bare Ru(0001), inhibitor layer of (3-aminopropyl)triethoxysilane (bound by APTES → SiC9H22NO3* + ½ H2), 1.57 nm² cell; optB88-vdW//r²SCAN+rVV10 (remark: r2SCAN+rVV10 missed its lab check on layers' densities and losses); ΔE per molecule added, θ = 0 → 0.6 nm⁻²: -2.49 eV; ΔE per molecule added, θ = 0.6 → 1.3 nm⁻²: -1.94 eV; ΔE per molecule added, θ = 1.3 → 1.9 nm⁻²: 0.17 eV
Co(iPr-dad)2 adsorbed on Al/Co-terminated CoAl(110), iPr-dad: 1,4-diisopropyl-1,4-diazabutadiene; r²SCAN+rVV10//rev-vdW-DF2 (remark: the same calculation in rev-vdW-DF2 missed its lab check; the energy of spin polarization is rev-vdW-DF2's; the slab's lower magnetic state isn't used); adsorption energy (negative values indicate binding): -2.05 eV; ΔE_form (ref. Co(s), CH4(g), NH3(g), H2(g)): 15.80 eV
the aqueous cleavage of the Si-N bond of Si(NHSiH3)2(OH)-NHSiH3 (a cluster model of silicon nitride) by acid hydrolysis with H3O⁺, 3 further explicit waters, etchant at 1 mol/L, associative path; r²SCAN-D4/SMD//B3LYP-D4 (remark: this method missed its lab check); Gibbs free energy of association of the separated reactants into the reactant complex at 25 °C: 20.5 kJ mol⁻¹; relative Gibbs energy of TS1 (Si-O formation, 25 °C, separated reactants taken as zero): 52.3 kJ mol⁻¹; Gibbs energy of the addition intermediate at 25 °C measured from the isolated reactants: 36.5 kJ mol⁻¹; relative free energy of TS2 at 25 °C (Si-N cleavage, separated reactants taken as zero): 39.3 kJ mol⁻¹; product-complex free energy at 25 °C, referenced to the free reactants: -30.7 kJ mol⁻¹
Si–O bond-breaking reaction of the SiO2 model cluster SiF3-OSiH3 with HO2⁻ (O–O bond retained) in water, 1 M etchant, 3 more waters treated explicitly, associative channel; ωB97M-V/SMD//B3LYP-D4 (remark: this method missed its lab check; in ωB97M-V/SMD it lies below a neighboring minimum, so is no barrier from that side); Gibbs free energy of the fifth transition state (Si–O bond cleavage) relative to the separated reactants at 25 °C: -28.7 kJ mol⁻¹